First-principles data

oxygen vacancy with an added nitrogen atom near the interface of amorphous HfO2 deposited on monolayer WS2, a-HfO2 side of interface 1, d = 1.1 Å | HSE06+D3(BJ) (remark: one site in one model; the defect moves or rebonds away from this site; this method missed its lab check) | transition level above valence band of monolayer WS2 (+3/+1) 0.30 eV